Computed values

Q: What does r²SCAN with HSE06 band edges give for a S atom occupying an O lattice site in R-Nb2O5 in C2/m, monoclinic (site 4i at 0.15 0 0.51) (remark: further charges may be stable)?
A: The ε(0/4+) − E_v is 2.70 eV and the E_c − ε(0/4+) is 1.02 eV.

Q: What does r²SCAN with HSE06 band edges give for C on O's site in yavapaiite-type BaGe(PO4)2 in C2/m (site 8j at 0.02 0.25 0.32) (remark: further charges may be stable)?
A: The ε(2+/4+) − E_v is 1.15 eV and the E_c − ε(2+/4+) is 5.39 eV.

Task: estimate the DD-RSH-CAM result for interstitial H in Ba3CaSi2 in Ibam (remark: further charges may be stable).
Answer: ε(1-/1+) − E_v 0.17 eV and E_c − ε(1-/1+) 0.06 eV

Q: What does DFT-HSE06 give for a C atom occupying an O lattice site in rock salt BaO in Fm-3m, cubic (remark: further charges may be stable)?
A: The ε(2+/4+) − E_v is 2.16 eV, the E_c − ε(2+/4+) is 1.16 eV, the ε(0/2+) − E_v is 2.17 eV and the E_c − ε(0/2+) is 1.16 eV.

Q: What does r²SCAN with HSE06 band edges give for O vacancy in LaVO4 in P21/c (site 4e at 0.39 0.22 0.12) (remark: further charges may be stable)?
A: The ε(0/1+) − E_v is 3.94 eV and the E_c − ε(0/1+) is 1.21 eV.

Q: What does DFT-r2SCAN give for Be on B's site next to C on As's site in cubic BAs in F-43m?
A: The ε(2-/1-) − E_v is 0.34 eV.

Task: estimate the DFT-HSE06 result for Cd on the Sb site in chalcopyrite CdSiSb2.
Answer: ε(0/1+) − E_v 0.42 eV, E_c − ε(0/1+) 0.52 eV, ε(1-/0) − E_v 0.51 eV and E_c − ε(1-/0) 0.43 eV

Q: What does r²SCAN with HSE06 band edges give for a Cl atom occupying an O lattice site in beta-Mg2SiO4 (site 4e at 0 0.25 0.78) (remark: further charges may be stable)?
A: The ε(0/1+) − E_v is 6.54 eV and the E_c − ε(0/1+) is 0.09 eV.

Task: estimate the DFT-r2SCAN result for a F atom occupying an O lattice site next to a N atom occupying an O lattice site in rhombohedral LaAlO3 in R-3c, rhombohedral (remark: the host may rearrange around F_O–N_O(+3); the host may rearrange around F_O–N_O(+2)).
Answer: ε(2+/3+) − E_v 0.24 eV

Task: estimate the r²SCAN with HSE06 band edges result for Nb on Hf's site in SrHfO3 in Pnma (remark: further charges may be stable).
Answer: ε(0/1+) − E_v 4.49 eV, E_c − ε(0/1+) 1.37 eV, ε(1-/0) − E_v 4.89 eV, E_c − ε(1-/0) 0.97 eV, ε(2-/1-) − E_v 5.38 eV and E_c − ε(2-/1-) 0.48 eV

Task: estimate the r²SCAN with HSE06 band edges result for a vanadium atom occupying a Bi lattice site in monoclinic BaBi2B4O10 in P21/c, monoclinic (site 4e at 0.27 0.65 0.63).
Answer: ε(3-/1-) − E_v 4.17 eV and E_c − ε(3-/1-) 0.53 eV

Task: estimate the r²SCAN with HSE06 band edges result for N on O's site in Ba3(BO3)As in P63/mmc (remark: further charges may be stable).
Answer: ε(1-/0) − E_v 0.55 eV